Computed values

| Crystal | Space group | Functional | Result |
|---|---|---|---|
| In<sub>4</sub>Al<sub>4</sub>NAs<sub>7</sub> | R3m | PET-MAD-S 1.6 (machine-learned potential) | incompressibility 67 GPa |
| Mg5STe4 | I-4m2 | PET-OMAD-S (machine-learned potential) | VRH shear modulus G 12.25 GPa; Young's modulus E in the Hill approximation 33.18 GPa; elastic stiffness c11 58.96 GPa; elastic stiffness c12 24.83 GPa; elastic stiffness c13 32.74 GPa; elastic stiffness c33 43.61 GPa |